LiIn2GaAs2Te2 (space group P-4m2) by r2SCAN+rVV10 -> cell volume per atom 28.6 Å^3/atom
intermetallic Pr2Pt2In (space group P4/mbm) by r2SCAN -> cell volume per atom 24.2 Å^3/atom
Co2(SeO3)(TeO3) (space group R-3) by r2SCAN+U+rVV10 -> cell volume per atom 13.8 Å^3/atom
InIr(BO3)2 (space group R-3) by r2SCAN -> cell volume per atom 9.9 Å^3/atom
Ag3Al2Si3BO12 (space group C2) by HSE06 -> cell volume per atom 12.8 Å^3/atom
intermetallic ScNiPt6 (space group Fm-3m) by r2SCAN -> cell volume per atom 15.1 Å^3/atom
Mg2TaIr2 (space group I4/mmm) by r2SCAN -> cell volume per atom 16.8 Å^3/atom
TaMnNi2Pt4 (space group I4/mmm) by r2SCAN -> cell volume per atom 14.2 Å^3/atom